Relaxed structures from a DFT study of interstitial Si at the Si core of the basal 90° Shockley partial in SiC (P63mc)

They can include metastable forms and reference structures, such as a clean host or a free molecule. Learned potentials proposed many of the starting structures, and made any amorphous part.

The defect in the dipole's cell (C448Si449, charge +2), relaxed in r2SCAN:
897
Lattice="19.5304 -20.1947 -1.4829 17.7455 20.1947 1.5496 0 0 12.3107" pbc="T T T"
C 7.013 -2.98 -0.082
Si 5.337 -2.253 -0.099
C 19.111 -17.967 -0.017
Si 20.911 -17.344 -0.023
C 20.988 -15.45 -0.002
C 15.695 -15.419 0.002
Si 17.471 -14.796 0.003
Si 22.781 -14.828 0.001
C 17.501 -12.904 0.02
C 22.816 -12.921 0.025
Si 15.741 -12.269 0.022
Si 21.044 -12.286 0.024
Si 26.39 -12.321 0.047
C 10.428 -10.412 0.027
C 15.736 -10.393 0.037
C 21.052 -10.389 0.04
Si 13.963 -9.774 0.037
Si 19.272 -9.759 0.042
Si 24.619 -9.753 0.048
C 8.647 -7.951 0.005
Si 10.418 -7.354 0.038
C 31.826 -5.324 0.042
Si 6.936 -4.852 -0.031
Si 28.191 -4.592 0.048
C 33.759 -2.815 0.014
C 28.181 -2.605 0.027
Si 32 -2.156 0.012
C 26.399 -10.399 0.051
C 13.938 -7.898 0.053
C 19.248 -7.862 0.058
C 24.616 -7.83 0.06
C 29.98 -7.837 0.058
Si 15.692 -7.257 0.06
Si 21.019 -7.232 0.062
Si 26.401 -7.188 0.061
C 10.41 -5.507 0.062
C 15.637 -5.375 0.082
C 20.965 -5.337 0.076
C 26.387 -5.253 0.071
Si 12.135 -4.817 0.084
Si 17.381 -4.728 0.083
Si 22.731 -4.696 0.08
C 12.08 -2.934 0.13
C 17.262 -2.836 0.102
C 22.618 -2.797 0.091
Si 15.467 -2.218 0.116
Si 20.777 -2.189 0.094
Si 26.236 -2.08 0.137
C 15.242 -0.334 0.141
C 20.573 -0.304 0.099
Si 18.754 0.325 0.105
Si 10.317 -2.407 0.156
Si 13.417 0.279 0.192
Si 24.034 0.374 0.17
C 25.817 -0.232 0.347
C 9.894 -0.574 0.452
C 8.309 -0.559 1.103
Si 7.89 -2.391 1.443
C 2.937 -0.318 1.424
C 29.639 -0.192 1.396
Si 4.765 0.292 1.372
C 4.942 2.183 1.436
Si 6.781 2.765 1.441
Si 18.257 -17.328 1.524
C 23.66 -15.472 1.536
C 18.333 -15.438 1.539
Si 14.843 -14.765 1.542
Si 20.117 -14.81 1.54
Si 7.766 -7.348 1.538
C 7.779 -5.495 1.522
C 4.443 -2.876 1.453
Si 2.723 -2.213 1.46
Si 34.695 -2.186 1.544
Si 29.219 -2.06 1.509
C 34.887 -0.289 1.532
Si 36.696 0.336 1.526
Si 31.434 0.394 1.482
C 31.599 2.282 1.529
Si 33.377 2.891 1.536
Si 28.17 3.054 1.539
C 6.822 4.674 1.496
Si 10.433 10.425 1.547
C 15.805 12.307 1.536
C 21.101 12.284 1.535
Si 17.59 12.93 1.532
Si 22.872 12.889 1.536
Si 12.251 12.963 1.536
C 17.652 14.823 1.514
C 22.91 14.764 1.514
Si 14.116 15.479 1.516
Si 19.443 15.452 1.507
C 19.567 17.348 1.478
Si 17.83 17.996 1.485
C 14.859 -12.887 1.559
C 20.153 -12.912 1.559
C 25.489 -12.948 1.578
Si 13.095 -12.263 1.56
Si 18.387 -12.279 1.561
Si 23.714 -12.299 1.569
C 13.088 -10.402 1.573
C 18.388 -10.392 1.577
C 23.725 -10.39 1.582
Si 11.313 -9.801 1.569
Si 16.613 -9.761 1.579
Si 21.941 -9.758 1.583
Si 27.292 -9.757 1.593
C 11.3 -7.943 1.578
C 16.584 -7.873 1.596
C 21.924 -7.852 1.598
C 27.298 -7.821 1.598
Si 13.051 -7.295 1.593
Si 18.346 -7.243 1.599
Si 23.701 -7.218 1.601
Si 29.087 -7.187 1.592
C 13.015 -5.423 1.618
C 18.287 -5.355 1.617
C 23.657 -5.315 1.615
C 29.101 -5.246 1.584
Si 9.541 -4.916 1.602
Si 14.746 -4.751 1.625
Si 20.041 -4.717 1.617
Si 25.436 -4.664 1.618
Si 30.937 -4.668 1.575
C 19.914 -2.822 1.626
C 25.333 -2.766 1.639
C 31.012 -2.76 1.55
Si 18.105 -2.201 1.636
Si 23.459 -2.168 1.639
C 17.902 -0.315 1.644
Si 21.376 0.342 1.648
C 10.508 2.084 1.648
C 15.931 2.203 1.639
C 21.238 2.232 1.625
C 26.432 2.402 1.614
Si 12.3 2.768 1.644
Si 17.689 2.841 1.624
Si 22.968 2.888 1.617
C 12.236 4.671 1.602
C 17.611 4.727 1.6
C 22.918 4.765 1.595
C 28.178 4.888 1.551
Si 8.627 5.282 1.562
Si 14.018 5.33 1.599
Si 19.372 5.37 1.593
Si 24.657 5.442 1.582
Si 29.954 5.467 1.553
C 8.636 7.214 1.556
C 13.993 7.238 1.576
C 19.34 7.259 1.575
C 24.643 7.304 1.573
C 29.955 7.329 1.568
Si 12.205 7.858 1.569
Si 17.557 7.881 1.573
Si 22.866 7.901 1.572
Si 28.181 7.931 1.569
C 12.21 9.773 1.553
C 17.553 9.771 1.556
C 22.857 9.768 1.559
Si 15.779 10.405 1.553
Si 21.088 10.4 1.554
Si 26.396 10.384 1.564
C 9.557 -3.087 1.666
C 14.644 -2.859 1.655
Si 12.861 -2.259 1.678
C 23.174 -0.286 1.667
Si 16.09 0.31 1.667
C 12.571 -0.377 1.759
Si 10.7 0.185 1.891
Si 26.615 0.561 1.853
Si 7.494 0.206 2.75
Si 28.813 0.599 2.839
C 5.623 -0.36 2.882
Si 6.936 -4.852 3.047
C 7.014 -2.98 2.995
C 28.173 -2.603 3.033
Si 5.338 -2.253 2.979
C 32.217 -0.253 3.048
Si 2.082 0.322 2.972
C 7.686 2.104 2.97
C 2.246 2.213 2.993
Si 4.061 2.825 2.983
Si 5.933 5.329 3.037
Si 22.075 15.423 3.045
Si 16.79 15.464 3.049
C 16.912 17.363 3.027
C 19.109 -17.967 3.06
Si 20.909 -17.344 3.054
C 20.987 -15.45 3.075
C 15.696 -15.414 3.079
Si 17.473 -14.794 3.081
Si 22.78 -14.829 3.078
C 17.503 -12.903 3.098
C 22.815 -12.924 3.101
Si 15.742 -12.268 3.099
Si 21.043 -12.288 3.101
Si 26.389 -12.323 3.123
C 10.428 -10.413 3.105
C 15.736 -10.392 3.115
C 21.05 -10.392 3.117
C 26.398 -10.403 3.128
Si 13.963 -9.773 3.115
Si 19.27 -9.76 3.119
Si 24.618 -9.757 3.126
C 8.647 -7.951 3.083
C 13.939 -7.898 3.13
C 19.244 -7.864 3.135
C 24.612 -7.835 3.138
C 29.982 -7.848 3.124
Si 10.419 -7.354 3.116
Si 15.692 -7.256 3.138
Si 21.012 -7.237 3.138
Si 26.398 -7.192 3.141
C 10.41 -5.507 3.14
C 31.819 -5.319 3.115
Si 28.186 -4.595 3.117
C 33.761 -2.809 3.08
Si 32.008 -2.151 3.067
Si 34.04 0.358 3.064
C 34.213 2.245 3.073
C 29.015 2.426 3.05
Si 9.544 2.69 3.139
Si 25.556 2.992 3.124
Si 30.783 2.967 3.063
C 9.528 4.624 3.118
C 14.934 4.71 3.143
C 20.269 4.742 3.135
C 25.544 4.838 3.127
C 30.817 4.83 3.087
Si 11.32 5.293 3.131
Si 16.705 5.355 3.136
Si 22.018 5.394 3.127
Si 27.303 5.477 3.1
C 11.311 7.216 3.11
C 16.672 7.252 3.116
C 21.994 7.273 3.113
C 27.295 7.33 3.108
Si 9.531 7.856 3.095
Si 14.885 7.87 3.112
Si 20.216 7.889 3.112
Si 25.519 7.921 3.11
C 9.537 9.779 3.083
C 14.885 9.77 3.094
C 20.208 9.769 3.096
C 25.511 9.776 3.104
Si 13.109 10.41 3.089
Si 18.439 10.405 3.092
Si 23.737 10.39 3.096
C 13.134 12.324 3.076
C 18.46 12.299 3.074
C 23.739 12.26 3.079
Si 14.928 12.94 3.072
Si 20.237 12.919 3.071
C 14.986 14.838 3.057
C 20.294 14.807 3.05
C 15.639 -5.374 3.159
C 20.953 -5.343 3.154
C 26.38 -5.259 3.151
Si 12.135 -4.817 3.161
Si 17.384 -4.727 3.161
Si 22.716 -4.706 3.155
C 12.081 -2.933 3.208
C 17.269 -2.833 3.179
C 22.571 -2.808 3.157
Si 10.318 -2.407 3.233
Si 15.471 -2.217 3.194
Si 20.751 -2.189 3.165
Si 26.197 -2.118 3.174
C 15.247 -0.333 3.22
C 20.526 -0.304 3.174
Si 18.732 0.326 3.182
Si 23.947 0.377 3.209
C 13.241 2.17 3.195
C 18.59 2.218 3.166
C 23.855 2.268 3.165
Si 15.012 2.819 3.176
Si 20.333 2.86 3.156
C 25.763 -0.256 3.258
Si 13.419 0.279 3.27
C 9.895 -0.574 3.53
C 8.309 -0.559 4.181
Si 29.313 -1.975 4.431
Si 4.764 0.292 4.449
C 4.442 -2.876 4.53
Si 7.891 -2.391 4.521
Si 2.721 -2.213 4.536
C 2.936 -0.318 4.5
C 29.506 -0.095 4.473
C 4.941 2.183 4.513
Si 6.781 2.765 4.519
C 18.013 19.893 4.543
Si 18.256 -17.327 4.602
C 23.659 -15.472 4.613
C 18.333 -15.437 4.617
Si 14.848 -14.761 4.621
Si 20.117 -14.81 4.618
C 14.861 -12.885 4.636
C 20.153 -12.912 4.638
Si 13.096 -12.264 4.637
Si 18.387 -12.279 4.64
Si 23.713 -12.302 4.645
C 13.088 -10.402 4.65
Si 11.313 -9.802 4.646
Si 7.766 -7.348 4.616
C 7.78 -5.495 4.6
C 29.105 -5.292 4.64
Si 30.927 -4.665 4.646
C 31.044 -2.743 4.597
Si 34.685 -2.182 4.621
C 34.879 -0.287 4.6
Si 36.692 0.337 4.599
Si 31.393 0.441 4.561
C 31.598 2.305 4.603
Si 33.38 2.898 4.611
Si 28.2 3.019 4.616
C 6.822 4.674 4.574
C 28.178 4.86 4.633
Si 8.627 5.282 4.639
Si 29.956 5.46 4.632
C 8.636 7.214 4.633
C 29.954 7.323 4.646
Si 12.206 7.857 4.647
Si 28.182 7.93 4.647
C 12.211 9.771 4.63
C 17.552 9.771 4.634
C 22.856 9.769 4.638
Si 10.435 10.42 4.619
Si 15.778 10.406 4.63
Si 21.088 10.4 4.632
Si 26.397 10.384 4.643
C 15.804 12.309 4.614
C 21.101 12.284 4.613
Si 17.589 12.931 4.61
Si 22.873 12.889 4.614
Si 12.248 12.965 4.61
C 17.65 14.825 4.592
C 22.911 14.763 4.592
Si 14.111 15.483 4.59
Si 19.442 15.452 4.584
C 19.563 17.349 4.556
Si 17.823 17.996 4.561
C 25.489 -12.95 4.655
C 18.388 -10.392 4.656
C 23.721 -10.397 4.658
Si 16.613 -9.761 4.657
Si 21.938 -9.762 4.66
Si 27.291 -9.765 4.67
C 11.3 -7.943 4.656
C 16.584 -7.873 4.674
C 21.917 -7.857 4.674
C 27.294 -7.835 4.676
Si 13.051 -7.295 4.671
Si 18.346 -7.243 4.678
Si 23.692 -7.228 4.678
Si 29.09 -7.215 4.656
C 13.016 -5.423 4.696
C 18.287 -5.354 4.696
C 23.641 -5.326 4.692
Si 9.541 -4.916 4.68
Si 14.747 -4.75 4.703
Si 20.041 -4.716 4.698
Si 25.414 -4.679 4.692
C 9.557 -3.088 4.744
C 14.646 -2.858 4.732
C 19.919 -2.819 4.715
C 25.241 -2.775 4.675
Si 18.107 -2.2 4.721
Si 23.399 -2.167 4.691
C 17.904 -0.314 4.733
C 23.112 -0.278 4.723
Si 21.34 0.344 4.712
Si 26.323 0.56 4.74
C 10.508 2.084 4.725
C 15.93 2.203 4.72
C 21.225 2.236 4.697
C 26.44 2.367 4.67
Si 12.3 2.768 4.722
Si 17.688 2.841 4.705
Si 22.95 2.904 4.686
C 12.236 4.67 4.679
C 17.611 4.728 4.68
C 22.911 4.775 4.667
Si 14.019 5.33 4.677
Si 19.371 5.37 4.673
Si 24.651 5.449 4.656
C 13.994 7.237 4.654
C 19.339 7.26 4.654
C 24.641 7.308 4.65
Si 17.557 7.881 4.652
Si 22.864 7.902 4.65
Si 12.862 -2.259 4.755
C 12.573 -0.377 4.837
Si 16.09 0.311 4.751
Si 10.701 0.185 4.968
Si 7.494 0.206 5.828
C 5.622 -0.36 5.959
Si 2.081 0.322 6.048
C 7.686 2.104 6.048
C 19.11 -17.967 6.137
Si 20.91 -17.344 6.131
Si 6.936 -4.852 6.124
C 7.013 -2.98 6.073
Si 5.337 -2.253 6.056
C 32.208 -0.241 6.111
Si 34.039 0.36 6.131
Si 28.898 0.576 6.134
C 2.246 2.213 6.07
Si 4.061 2.825 6.061
Si 5.933 5.328 6.114
Si 14.925 12.943 6.149
Si 20.237 12.919 6.149
C 14.981 14.844 6.133
C 20.293 14.807 6.127
Si 22.074 15.423 6.122
Si 16.787 15.466 6.127
C 16.904 17.366 6.105
C 20.988 -15.45 6.153
C 15.699 -15.412 6.159
Si 17.475 -14.793 6.16
Si 22.781 -14.829 6.157
C 17.503 -12.902 6.176
C 22.816 -12.923 6.181
Si 15.741 -12.269 6.179
Si 21.044 -12.288 6.181
Si 26.389 -12.324 6.202
C 10.429 -10.414 6.182
C 15.736 -10.393 6.194
C 21.051 -10.392 6.197
C 26.396 -10.405 6.207
Si 13.963 -9.774 6.193
Si 19.271 -9.76 6.198
Si 24.61 -9.767 6.203
C 8.647 -7.951 6.161
C 13.939 -7.898 6.208
C 19.245 -7.863 6.214
C 24.595 -7.856 6.215
C 29.979 -7.844 6.208
Si 10.419 -7.354 6.194
Si 15.692 -7.256 6.216
Si 21.014 -7.235 6.217
Si 26.373 -7.228 6.218
C 10.411 -5.507 6.217
C 15.639 -5.374 6.238
C 20.957 -5.34 6.234
C 26.337 -5.322 6.227
C 31.816 -5.311 6.189
Si 12.136 -4.817 6.239
Si 28.166 -4.792 6.206
Si 17.383 -4.727 6.24
Si 22.72 -4.701 6.237
C 33.745 -2.802 6.165
Si 28.101 -2.525 6.187
Si 31.985 -2.138 6.157
Si 25.917 -2.023 6.231
C 25.576 -0.2 6.194
C 18.594 2.218 6.249
C 34.21 2.248 6.151
C 23.834 2.295 6.227
C 29.052 2.422 6.151
Si 9.544 2.69 6.217
Si 20.338 2.859 6.24
Si 25.544 3.005 6.203
Si 30.805 2.975 6.154
C 9.528 4.624 6.196
C 14.934 4.71 6.221
C 20.272 4.741 6.217
C 25.544 4.842 6.189
C 30.824 4.835 6.17
Si 11.32 5.292 6.209
Si 16.705 5.355 6.215
Si 22.021 5.392 6.21
Si 27.307 5.474 6.177
C 11.312 7.216 6.188
C 16.672 7.252 6.194
C 21.995 7.271 6.193
C 27.297 7.327 6.184
Si 9.531 7.855 6.172
Si 14.884 7.871 6.19
Si 20.217 7.888 6.191
Si 25.52 7.917 6.189
C 9.538 9.779 6.161
C 14.884 9.771 6.172
C 20.208 9.768 6.174
C 25.511 9.773 6.183
Si 13.108 10.411 6.167
Si 18.439 10.405 6.17
Si 23.737 10.389 6.175
C 13.13 12.326 6.152
C 18.46 12.3 6.151
C 23.74 12.259 6.157
C 12.081 -2.933 6.285
C 17.268 -2.834 6.26
C 22.598 -2.797 6.263
Si 10.318 -2.407 6.311
Si 15.47 -2.218 6.273
Si 20.763 -2.185 6.259
C 15.246 -0.333 6.3
C 20.552 -0.299 6.275
Si 13.419 0.279 6.349
Si 18.743 0.327 6.272
Si 23.867 0.42 6.264
C 13.241 2.17 6.273
Si 15.012 2.819 6.255
C 9.895 -0.574 6.607
Si 26.8 0.629 7.195
C 8.309 -0.559 7.258
Si 4.764 0.292 7.526
C 4.442 -2.876 7.607
Si 7.89 -2.391 7.598
Si 2.721 -2.213 7.613
C 2.936 -0.318 7.577
C 4.941 2.183 7.591
Si 6.78 2.765 7.596
C 19.562 17.349 7.632
Si 17.822 17.997 7.637
C 18.012 19.893 7.616
Si 18.262 -17.327 7.681
C 23.66 -15.472 7.692
C 18.336 -15.437 7.696
Si 14.841 -14.77 7.701
Si 20.119 -14.81 7.696
C 14.858 -12.891 7.715
C 20.154 -12.911 7.716
C 25.489 -12.949 7.734
Si 13.095 -12.262 7.717
Si 18.387 -12.279 7.718
Si 23.713 -12.302 7.726
C 13.088 -10.401 7.728
C 18.388 -10.391 7.734
C 23.722 -10.396 7.742
Si 11.313 -9.801 7.724
Si 16.613 -9.761 7.735
Si 21.94 -9.759 7.739
C 11.3 -7.943 7.733
Si 7.766 -7.348 7.694
Si 13.051 -7.295 7.749
C 7.779 -5.495 7.677
Si 30.943 -4.677 7.736
C 31.084 -2.765 7.743
Si 34.688 -2.183 7.7
C 34.884 -0.286 7.672
C 29.699 -0.124 7.691
Si 36.695 0.337 7.673
Si 31.476 0.426 7.685
C 31.61 2.302 7.697
C 26.468 2.385 7.689
Si 33.386 2.901 7.698
Si 28.203 3.047 7.695
C 6.821 4.674 7.652
C 28.189 4.879 7.714
Si 8.628 5.282 7.717
Si 24.665 5.429 7.744
Si 29.961 5.467 7.712
C 8.637 7.214 7.711
C 13.993 7.237 7.732
C 19.339 7.259 7.733
C 24.647 7.294 7.73
C 29.957 7.327 7.725
Si 12.206 7.857 7.724
Si 17.557 7.881 7.73
Si 22.869 7.896 7.73
Si 28.182 7.928 7.725
C 12.21 9.771 7.707
C 17.552 9.771 7.712
C 22.858 9.765 7.716
Si 10.434 10.42 7.7
Si 15.778 10.406 7.707
Si 21.09 10.398 7.71
Si 26.397 10.384 7.721
C 15.803 12.31 7.69
C 21.102 12.283 7.691
Si 17.589 12.932 7.687
Si 22.873 12.888 7.691
Si 12.246 12.967 7.687
C 17.649 14.825 7.668
C 22.91 14.763 7.669
Si 14.108 15.488 7.668
Si 19.441 15.452 7.661
Si 27.291 -9.765 7.75
C 16.585 -7.873 7.752
C 21.922 -7.851 7.754
C 27.296 -7.835 7.754
Si 18.347 -7.243 7.756
Si 23.699 -7.22 7.756
Si 29.095 -7.222 7.761
C 13.015 -5.423 7.774
C 18.288 -5.354 7.775
C 23.655 -5.308 7.773
C 29.117 -5.304 7.761
Si 9.541 -4.916 7.757
Si 14.746 -4.751 7.781
Si 20.042 -4.716 7.778
Si 25.431 -4.662 7.77
C 9.557 -3.087 7.821
C 14.645 -2.859 7.81
C 19.919 -2.82 7.797
C 25.286 -2.715 7.841
Si 12.861 -2.259 7.833
Si 18.108 -2.201 7.8
Si 23.426 -2.156 7.826
C 17.907 -0.315 7.814
C 23.199 -0.272 7.844
Si 16.092 0.31 7.83
Si 21.382 0.347 7.823
C 10.508 2.084 7.803
C 15.932 2.203 7.798
C 21.242 2.234 7.783
Si 12.3 2.768 7.8
Si 17.69 2.841 7.785
Si 22.97 2.896 7.776
C 12.236 4.67 7.757
C 17.612 4.728 7.758
C 22.92 4.767 7.754
Si 14.018 5.33 7.754
Si 19.373 5.37 7.753
Si 29.382 -1.986 7.885
C 12.571 -0.377 7.915
Si 10.7 0.185 8.046
C 27.12 0.029 8.873
Si 7.493 0.206 8.905
C 5.622 -0.36 9.036
Si 5.337 -2.253 9.133
Si 2.082 0.322 9.125
C 7.686 2.104 9.126
C 2.246 2.213 9.148
Si 4.061 2.825 9.138
C 19.115 -17.967 9.217
Si 20.913 -17.344 9.21
C 20.989 -15.45 9.231
C 15.695 -15.42 9.236
Si 17.472 -14.796 9.237
Si 22.781 -14.829 9.235
C 8.647 -7.951 9.238
Si 6.936 -4.852 9.201
C 7.013 -2.98 9.15
C 32.286 -0.26 9.211
Si 34.075 0.355 9.223
Si 28.924 0.535 9.212
C 34.222 2.246 9.232
C 28.992 2.389 9.247
Si 30.78 2.952 9.24
Si 5.933 5.328 9.192
C 9.539 9.779 9.241
C 14.884 9.771 9.249
Si 13.108 10.41 9.244
Si 18.439 10.404 9.247
C 13.13 12.326 9.229
C 18.46 12.299 9.228
C 23.74 12.259 9.235
Si 14.925 12.942 9.225
Si 20.237 12.919 9.226
C 14.982 14.842 9.208
C 20.293 14.807 9.204
Si 22.074 15.423 9.199
Si 16.788 15.465 9.203
C 16.907 17.364 9.181
C 17.502 -12.904 9.253
C 22.816 -12.923 9.26
Si 15.74 -12.27 9.256
Si 21.044 -12.286 9.259
Si 26.39 -12.323 9.281
C 10.429 -10.412 9.259
C 15.736 -10.393 9.27
C 21.052 -10.389 9.275
C 26.398 -10.403 9.286
Si 13.963 -9.773 9.27
Si 19.272 -9.759 9.276
Si 24.619 -9.755 9.281
C 13.939 -7.898 9.286
C 19.247 -7.862 9.293
C 29.984 -7.851 9.298
C 24.616 -7.829 9.292
Si 10.418 -7.354 9.271
Si 15.692 -7.256 9.294
Si 21.016 -7.233 9.296
Si 26.402 -7.191 9.292
C 10.41 -5.507 9.295
C 15.639 -5.374 9.315
C 20.961 -5.339 9.313
C 31.826 -5.326 9.275
C 26.393 -5.244 9.3
Si 12.135 -4.817 9.316
Si 17.383 -4.728 9.318
Si 22.724 -4.695 9.317
Si 28.218 -4.623 9.286
C 17.266 -2.835 9.338
C 33.779 -2.817 9.257
C 28.24 -2.647 9.328
Si 20.763 -2.189 9.342
Si 26.329 -2.186 9.334
Si 32.036 -2.154 9.263
C 18.601 2.217 9.326
C 23.889 2.259 9.304
Si 9.543 2.69 9.294
Si 15.012 2.819 9.332
Si 20.346 2.858 9.319
Si 25.603 2.927 9.29
C 9.528 4.624 9.274
C 14.933 4.71 9.299
C 20.274 4.74 9.294
C 25.566 4.796 9.27
C 30.811 4.818 9.25
Si 11.319 5.292 9.287
Si 16.705 5.355 9.293
Si 22.025 5.388 9.289
Si 27.307 5.473 9.258
C 11.312 7.216 9.265
C 16.671 7.252 9.271
C 21.996 7.268 9.271
C 27.296 7.327 9.262
Si 9.532 7.855 9.251
Si 14.884 7.871 9.268
Si 20.218 7.887 9.268
Si 25.522 7.917 9.265
C 20.209 9.768 9.251
C 25.512 9.773 9.259
Si 23.738 10.388 9.252
C 12.08 -2.934 9.362
C 22.59 -2.797 9.352
Si 10.317 -2.407 9.388
Si 15.469 -2.218 9.351
C 15.245 -0.333 9.377
C 20.564 -0.304 9.355
Si 13.418 0.279 9.427
Si 18.751 0.326 9.35
Si 24.074 0.386 9.362
C 13.241 2.17 9.351
C 9.894 -0.574 9.684
C 26 -0.147 9.673
C 8.308 -0.559 10.336
Si 4.763 0.292 10.604
C 4.442 -2.876 10.684
Si 7.89 -2.391 10.676
Si 2.722 -2.213 10.691
C 2.935 -0.318 10.655
C 29.691 -0.209 10.699
Si 31.473 0.389 10.743
C 4.941 2.183 10.668
Si 6.78 2.765 10.674
C 6.822 4.674 10.73
C 17.65 14.824 10.745
C 22.91 14.763 10.746
Si 19.442 15.452 10.739
C 19.563 17.349 10.709
Si 17.824 17.996 10.716
C 18.013 19.893 10.694
Si 18.26 -17.328 10.758
C 23.66 -15.472 10.77
C 18.334 -15.438 10.773
Si 14.843 -14.766 10.777
Si 20.118 -14.81 10.773
C 14.859 -12.888 10.792
C 20.153 -12.911 10.793
C 25.489 -12.948 10.812
Si 13.095 -12.262 10.793
Si 18.386 -12.28 10.795
Si 23.714 -12.298 10.803
C 13.088 -10.401 10.805
C 18.388 -10.392 10.811
C 23.726 -10.389 10.816
Si 11.313 -9.801 10.802
Si 16.613 -9.762 10.812
Si 21.943 -9.755 10.816
Si 27.293 -9.757 10.827
C 11.3 -7.943 10.811
C 16.585 -7.873 10.829
C 21.929 -7.846 10.831
C 27.299 -7.821 10.831
Si 7.766 -7.348 10.771
Si 13.051 -7.295 10.826
Si 18.347 -7.243 10.834
Si 23.708 -7.212 10.834
Si 29.091 -7.194 10.831
C 7.779 -5.494 10.755
C 23.671 -5.299 10.847
C 29.111 -5.255 10.828
Si 9.541 -4.916 10.835
Si 25.454 -4.653 10.85
Si 30.947 -4.676 10.814
C 31.031 -2.768 10.797
Si 34.703 -2.187 10.786
Si 29.248 -2.076 10.825
C 34.905 -0.29 10.762
Si 36.705 0.336 10.757
C 31.599 2.279 10.769
Si 33.38 2.891 10.772
Si 28.173 3.041 10.798
C 12.236 4.671 10.835
C 17.612 4.727 10.835
C 22.927 4.756 10.824
C 28.181 4.878 10.792
Si 8.627 5.282 10.795
Si 14.018 5.33 10.832
Si 19.373 5.369 10.829
Si 24.669 5.424 10.809
Si 29.954 5.464 10.792
C 8.637 7.215 10.789
C 13.993 7.237 10.809
C 19.339 7.259 10.809
C 24.647 7.292 10.801
C 29.955 7.326 10.802
Si 12.206 7.857 10.802
Si 17.557 7.881 10.807
Si 22.87 7.896 10.804
Si 28.182 7.93 10.802
C 12.212 9.77 10.786
C 17.552 9.771 10.789
C 22.859 9.764 10.793
Si 10.436 10.418 10.783
Si 15.778 10.406 10.785
Si 21.09 10.398 10.787
Si 26.397 10.384 10.798
C 15.803 12.309 10.767
C 21.102 12.283 10.768
Si 17.589 12.931 10.764
Si 22.873 12.889 10.769
Si 12.252 12.96 10.77
Si 14.119 15.478 10.751
C 13.014 -5.423 10.851
C 18.288 -5.355 10.852
Si 14.745 -4.751 10.858
Si 20.042 -4.716 10.855
C 9.557 -3.087 10.899
C 14.643 -2.859 10.887
C 19.916 -2.823 10.874
C 25.375 -2.711 10.875
Si 12.86 -2.259 10.91
Si 18.106 -2.202 10.877
Si 23.482 -2.153 10.871
C 17.907 -0.317 10.887
C 23.265 -0.273 10.897
Si 16.091 0.31 10.906
Si 21.422 0.343 10.88
C 10.508 2.084 10.88
C 15.933 2.203 10.875
C 21.256 2.23 10.854
C 26.443 2.376 10.872
Si 12.299 2.768 10.877
Si 17.691 2.841 10.861
Si 22.99 2.878 10.853
C 12.57 -0.378 10.992
Si 10.699 0.185 11.124
Si 26.665 0.566 11.283
Si 7.493 0.206 11.983
C 5.622 -0.36 12.114
Si 2.083 0.322 12.206
Si 28.881 0.567 12.156
C 7.686 2.104 12.203
C 2.248 2.213 12.226
Si 4.062 2.825 12.217
C 32.272 -0.265 12.282
Si 34.066 0.353 12.297
C 34.218 2.243 12.308
C 29.025 2.413 12.312
Si 30.787 2.961 12.311
C 30.819 4.827 12.324
Si 5.933 5.329 12.27
Si 27.3 5.485 12.333
C 11.311 7.217 12.343
C 16.672 7.252 12.349
C 21.998 7.267 12.345
C 27.295 7.335 12.339
Si 9.531 7.856 12.329
Si 14.885 7.871 12.345
Si 20.218 7.886 12.344
Si 25.519 7.917 12.34
C 9.537 9.78 12.32
C 14.886 9.77 12.327
C 20.209 9.767 12.329
C 25.51 9.773 12.336
Si 13.109 10.409 12.323
Si 18.439 10.404 12.325
Si 23.737 10.389 12.329
C 13.134 12.322 12.31
C 18.46 12.299 12.306
C 23.739 12.26 12.312
Si 14.928 12.939 12.306
Si 20.237 12.919 12.303
C 14.987 14.836 12.291
C 20.293 14.807 12.282
Si 22.074 15.423 12.277
Si 16.792 15.463 12.283
C 16.917 17.361 12.265
C 13.24 2.17 12.427
C 18.602 2.217 12.399
C 23.865 2.261 12.403
Si 9.544 2.69 12.372
Si 15.011 2.819 12.409
Si 20.349 2.856 12.39
Si 25.56 2.988 12.39
C 9.528 4.624 12.352
C 14.933 4.71 12.376
C 20.275 4.738 12.368
C 25.546 4.838 12.358
Si 11.319 5.293 12.365
Si 16.704 5.355 12.369
Si 22.027 5.385 12.361
C 18.017 19.893 13.778
